Compound  Symmetry  Theory  Calculated minimum vertical gap between the valence and conduction bands [eV]  Calculated energy gap including spin-orbit interaction [eV]
GeLi2Se3  P21/c  HSE06  2.65  2.39